## MoCl4 adsorbed on the (110) facet of Mo3Si with Si as the terminating layer
optB88-vdW//rev-vdW-DF2 results
remark: the same calculation in rev-vdW-DF2 missed its lab check
adsorption energy, with more negative values meaning stronger binding: -3.21 eV
formation energy referenced to solid Mo and gas-phase HCl and H2: -4.01 eV

## bare Ru(0001), N atom (bonded to C and N, and to Ru of the surface) of intact adsorbed 1,2,4-triazole, coverage 0.99 per nm²
PBEsol ΔSCF on r2SCAN+rVV10 geometries results
remark: not checked against measurements
core-level N 1s binding-energy shift (relative to N bonded to C and N in gaseous triazole, after adding the adsorbate-free surface's work function): -1.72 eV

## gas-phase reaction InI2 → InI + I
ωB97M(2)//PBE0-D3(BJ) results
remark: not checked against measurements
bond-breaking enthalpy at 298 K: 94.9 kJ mol⁻¹

## a-InGaO (In:Ga = 1:1), In atom (bonded to 6 O; 2.70 Å from the defect) at interstitial H (charge +1; as a hydroxyl; nearest metals In at 2.7 Å, In at 2.7 Å, In at 2.9 Å, Ga at 2.9 Å and In at 3.0 Å)
LAK on r2SCAN geometries results
remark: such values missed their lab check, which had only other elements; a learned potential made the glass
C_Q (e²qQ/h) of ¹¹⁵In: 101 MHz

## zinc-blende InP (space group F-43m, no. 216), Y_In, neutral point defects, number density 1·10²⁰ cm⁻³
PBEsol (partly with r2SCAN force constants) + T-matrix and Boltzmann transport results
remark: the same calculation in r2SCAN missed its lab check
⟨τph-def⁻¹⟩ at 0.5 THz: 0.17 ns⁻¹
⟨τph-def⁻¹⟩ at 1 THz: 5.1 ns⁻¹
⟨τph-def⁻¹⟩ at 1.5 THz: 57 ns⁻¹
⟨τph-def⁻¹⟩ at 2 THz: 35 ns⁻¹
⟨τph-def⁻¹⟩ at 3 THz: 1.4 ns⁻¹

## hydroxylated (001) face of monoclinic-phase HfO2 bearing 7.6 bridging OH groups per square nanometer, C atom (in C6H16HfN2; bonded to 3 H and C; one of 2 alike) of the adsorbed product of the step O-H* + O-Hf(NEtMe)3* → (O)2Hf(NEtMe)2* + HNEtMe (earlier: Hf(NEtMe)4 binds at O-H and loses NEtMe as HNEtMe), 0.95 nm⁻² coverage
PBEsol ΔSCF on r2SCAN+rVV10 geometries results
remark: its lab check passed, but had no case like this; the product may have lower forms
C 1s binding energy (referenced to the vacuum level of the adsorbate-free surface, calibrated to one measured line): 289.49 eV

## OH adsorbed on the chlorine-terminated Si0.5Ge0.5(100) surface with a (2×1) dimer reconstruction and a single Cl on each dimer atom, 0.82 intact molecules per nm²
r2SCAN+rVV10 results
remark: one random arrangement of the alloy; a bond of the surface opens
net charge of the adsorbed species by Bader partitioning: -0.85 e
shift in the local vacuum level above the surface upon adsorption: -0.17 eV
absolute value of the Hirshfeld magnetic moment on the adsorbate: 0.00 Bohr magnetons

## amorphous AlOF, top Al atom (originally bonded to 4 F and 2 O) carrying 3 acac (the surface has 3 F fewer), in a rebuilt form of the surface, 1.39 nm² cell
r2SCAN+rVV10 results
remark: a state may be metastable; crowded by its periodic images; one site of one small amorphous model
Bader partial charge on the aluminum atom: 2.62 e
total Bader charge of the ligands: -2.59 e
outward displacement of the Al atom: 2.64 Å
length of the shortest bond between Al and a surface atom: 1.86 Å
number of unbroken bonds between the Al atom and the surface: 1

## Cl-terminated Si(001)-(2×1) stepped surface whose SB step edges are rebonded, reaction SiH2(g) + Cl* → SiH2Cl* (insertion in a surface bond) at a surface Si atom that is rebonded to a step, 4.73 nm² simulation cell
HSE06-D3(BJ)//r2SCAN+rVV10 with a ωB97M-V cluster correction results
remark: not checked against measurements; a structure isn't fully relaxed; other bonds change too; the product isn't quite the equation's
energy of reaction, from isolated reactants to product: -0.93 eV

## a-Ga2O3, O atom (bonded to 3 Ga; 3.81 Å from the defect) at an O vacancy holding one H (charge -1; as H on metal; the missing O was bonded to 3 Ga; nearest metals Ga at 1.5 Å, Ga at 1.7 Å, Ga at 2.2 Å, Ga at 2.9 Å and Ga at 3.4 Å)
HSE06 on r2SCAN geometries results
remark: such values missed their lab check; a learned potential made the glass; metals trap two of the electrons, and in HSE06 such forms are almost never as stable as charge +1; includes a lasting rearrangement of the glass
nuclear quadrupole coupling constant C_Q of ¹⁷O: 4.07 MHz

## monoclinic P21/c Hf0.5Zr0.5O2 with 12.5% cation-site Dy doping and 3.12% of O sites vacant for charge compensation, no applied stress, one SQS realization with cell contents Hf14Zr14Dy4O62
HSE06 on r2SCAN+rVV10 geometries results
remark: not checked against measurements; 4f levels left out
calculated band gap (counting any defect levels): 5.2 eV

## amorphous InGaZnO_x (In/Ga/Zn molar ratio 2/1/3), Ga atom (bonded to 4 O; 2.76 Å from the defect) at an O vacancy (charge +2; the missing O was bonded to 2 In, 1 Ga and 1 Zn; nearest metals In at 2.4 Å, In at 2.5 Å, Zn at 2.6 Å, Ga at 2.8 Å and Zn at 2.9 Å)
HSE06 on r2SCAN geometries results
remark: such values missed their lab check; a learned potential made the glass
NQCC C_Q for Ga-71: 30.9 MHz

## theta-Al2O3 (space group C2/m, no. 12), N_O, lowest-energy structure taken separately for each charge
DD-r2SCAN results
remark: not checked against measurements
relaxation volume in charge state -1 with the Fermi level at the valence band maximum: 3.5 Å^3
V_rel (q = -1, EF = CBM): -3.7 Å^3
biaxial strain coefficient of the formation energy ((001) plane, tensile strain positive) in charge state -1, Fermi energy at the valence-band maximum: -82 meV/%
strain coefficient of the formation energy for uniaxial stress along [100], tension positive, charge state q = -1, EF = VBM: -30 meV/%

## gas-phase reaction PMe2(NiPr2) → PMe2 + NiPr2
PBE0-D3(BJ) results
interatomic distance from phosphorus to the nitrogen atom of the leaving ligand in the reactant: 1.692 Å
total Wiberg-Mayer bond order to the leaving ligand: 0.94
relaxed force constant of the cleaved bond, before cleavage: 413 N/m
net Bader charge on the leaving group in the reactant: -0.71 e
ΔE_elec for dissociation into unrelaxed fragments: 305 kJ mol⁻¹

## unsupported (100) nanosheet comprising 6 cationic layers of antipolar Pbca-ZrO2, Miller indices referred to a 10.1 × 5.3 × 5.1 Å cell, under +1.5% biaxial strain, clean surfaces
r2SCAN+rVV10 results
remark: this method missed its lab check
Δd_1,2/d_bulk (cation layers counted from the surface, average of both surfaces): -2.3 %
Δd_2,3/d_bulk (cation layers counted from the surface, average of both surfaces): 0.2 %
Δd_3,4/d_bulk (cation layers counted from the surface, average of both surfaces): -0.2 %

## gas-phase reaction VO(OMe)3 → VO(OMe)2 + OMe
ωB97M(2)//PBE0-D3(BJ) results
remark: not checked against measurements
bond-breaking enthalpy at 298 K: 377.1 kJ mol⁻¹

## stack of SiO2 on diamond(111), IF1
TASK results
remark: one small model of the interface; the same calculation in HSE06 missed its lab check
valence band offset (VBM of diamond less that of amorphous SiO2): 3.92 eV
conduction band offset (CBM of amorphous SiO2 less that of diamond): 0.26 eV

## reaction chain-C6* → 2 CCC* on Co/Si-terminated CoSi(100), chain-C6: a chain of bare carbon atoms
RPBE//rev-vdW-DF2 results
remark: not checked against measurements
reaction energy relative to isolated adsorbed species, without coadsorbate interactions: 0.87 eV

## formation of RhH(SiH3)(acac) from Rh(acac) and SiH4 via gas-phase oxidative addition, acac: acetylacetonate
ωB97X-D3(BJ) results
bond distance d(Si–H) (reactant 2, reacting bond): 1.48 Å
Mayer bond index for the Si-H bond that reacts in the second reactant: 0.96
Hirshfeld atomic charge q(Si) in the second reactant: 0.29 e

## amorphous InGaZnO_x (In/Ga/Zn molar ratio 1/1/2), O atom (neighbours Zn at 1.94 Å (which has 4 O), Zn at 2.10 Å (5 O), In at 2.18 Å (5 O), In at 2.30 Å (6 O)), pristine structure from quench run 3
r2SCAN ΔSCF results
remark: not checked against measurements; a learned potential made the glass
O 1s XPS binding energy shift vs. the mean over O atoms in the defect-free film: -0.15 eV

## fcc Rh(111) with a single F adatom per supercell, in-plane cell area 100 Å²
LAK + Boltzmann transport results
remark: the same calculation in r2SCAN missed its lab check
drift-momentum loss fraction 1 − p on electron scattering (specular = 0): 0.777
excess resistivity × film thickness per surface, thick-film limit: 4.02 μΩ cm nm
σ_diff per defect: 12.3 Å²
resistivity-thickness product increment from surface defects, per unit areal density (1 nm⁻²), referenced to the clean surface: 0.64 μΩ cm nm

## Σ75 (7-51)[11-2] symmetric tilt grain boundary in rock-salt HfN
PBEsol results
remark: not checked against measurements
GB energy: 2.224 J/m2

## H3PO4-mediated Si–N bond hydrolysis in Si(NH2)3–NHSi(CH3)3 (SiCN cluster model) in water, 3 extra explicit H2O, [etchant] = 1 M, associative pathway
PBE0-D3(BJ)/SMD//B3LYP-D4 results
remark: this method missed its lab check
Gibbs free energy of the reactant complex relative to the separated reactants at 25 °C: -29.8 kJ mol⁻¹
G(TS1) − G(separated reactants) for Si–O formation at 25 °C: -4.4 kJ mol⁻¹
ΔG(INT1, adduct) at 25 °C relative to separated reactants: -20.0 kJ mol⁻¹
free energy at 25 °C of the second activated complex (2 hydrogen transfers) relative to the sum of the individual reactant free energies: -13.0 kJ mol⁻¹
free energy of intermediate 2 (an adduct) with respect to the isolated reactants at 25 °C: -74.4 kJ mol⁻¹
Gibbs free energy change for forming the third intermediate (adduct) from the isolated reactants at 25 °C: -65.4 kJ mol⁻¹

## formation of IrH2(CH2CHCH2)(CO)2 from Ir(CH2CHCH2)(CO)2 and H2 by gas-phase oxidative addition
PBE0-D3(BJ)//ωB97X-D3(BJ) results
remark: the same calculation in ωB97M-V missed its lab check on transition metals' reaction enthalpies
molar reaction enthalpy ΔrH at T = 298 K: -35.5 kJ mol⁻¹

## gas-phase abstraction Ru(chd)(CO)3 + H → Ru(cyclo[CH2CHCHCHCHCH])(CO)3 + H2, chd: 1,3-cyclohexadiene
r2SCAN-D4//ωB97X-D3(BJ) results
remark: the same calculation in ωB97M-V missed its lab check on activation energies
enthalpy barrier at 298 K with respect to the free reactants on the doublet potential energy surface: -17.1 kJ mol⁻¹

## Cl at the coincidence interface of Mo(110) with O-terminated α-quartz SiO2(0001), most stable site, one solute atom per 1.19 nm², matched at 17:6 surface cells, rotated by 4.7°, SiO2 strained by -0.9% and -4.3%
r2SCAN results
remark: an idealized interface, with no sites tried inside the SiO2; the partner has distorted
shortest Cl–Mo interatomic distance involving the solute: 2.43 Å
shortest Cl–O interatomic distance involving the solute: 2.74 Å
shortest Cl–Si interatomic distance involving the solute: 3.10 Å
net Bader charge of the Cl solute: -0.58 e
V_Voronoi of the Cl solute: 16.8 Å^3

## monolayer MoSe2, etch step Cl2(g) → Cl (held as an anion, near the surface but with no covalent bond to it) + Cl (on 1 Se) (Cl2 breaking its Cl-Cl bond), in-plane supercell area: 1.51 nm2
RPBE//r2SCAN+rVV10 results
remark: not checked against measurements
activation energy Ea, referenced to the adsorbed state: 1.28 eV
ETS − E_separated reactants: 1.27 eV
barrier height for the reverse reaction: 0.24 eV

## CCHCHCHCHC* → CHCHCHC* + CHC* on Ru/Si-terminated RuSi(110) with the CsCl structure
optB88-vdW//rev-vdW-DF2 results
remark: not checked against measurements
reaction energy relative to isolated adsorbed species, without coadsorbate interactions: 0.87 eV

## bare W(110), reaction HfCp2Me2 → C12H15Hf* + H* (by C-H scission; HfCp2Me2 = bis(cyclopentadienyl)dimethylhafnium), 1.13 nm² cell, gas at 10 Pa
transition-state theory on optB88-vdW//r2SCAN+rVV10 results
remark: r2SCAN+rVV10 missed its lab check on sticking probabilities; a higher saddle may lie on the way; a lower path may exist; with estimated vibrations
base-10 logarithm of the reactive sticking coefficient, 250 °C: 0.0

## amorphous InGaZnO_x (In/Ga/Zn molar ratio 3/1/2), O atom (bonded to 2 In and 1 Ga; 3.17 Å from the defect) at an O vacancy (charge 0; the missing O was bonded to 4 In; nearest metals In at 1.7 Å, In at 2.1 Å, In at 2.2 Å, In at 2.4 Å and Ga at 3.4 Å)
LAK on r2SCAN geometries results
remark: such values missed their lab check; a learned potential made the glass; includes a lasting rearrangement of the glass
nuclear quadrupole coupling constant C_Q of ¹⁷O: 4.29 MHz

## interstitial O2 molecule in InGaZnO4 (amorphous, low density, 5.53 g/cm³), void-adjacent site where it sits as triplet O2 in charge state 0, neither O bonded to a metal, EF at the CBM, relative to O2 gas
DD-PBE0 results
remark: a learned potential made the glass; not checked against measurements, and a related check on crystals missed; without dispersion; one site in one model
E^f (q = 0): 0.09 eV
E^f (q = -1): -0.23 eV
E^f (q = -2): -1.07 eV

## the aqueous cleavage of the Al-O bond of Al(OH)2(H2O)-OSi(OH)3 (a cluster model of a silicate of Al) by HCl, 3 further explicit waters, etchant at 1 mol/L, its parts already together, a path on which the metal first binds the new group
ωB97M-V/C-PCM//B3LYP-D4 results
remark: this method missed its lab check; the metal has fewer neighbors than in many solids, so may react far more easily than its film; the metal may hold too few waters; ωB97M-V's barriers on metals are below measured ones; forms with a further bridge, which can be much lower, were left out
free energy of activation ΔG_act (25 °C, max. rise from reactants or any prior minimum): 40.7 kJ mol⁻¹
log10 of the pseudo-first-order Eyring rate constant per bond in s⁻¹ at 25 °C and 1 mol/L preassociated etchant: 5.7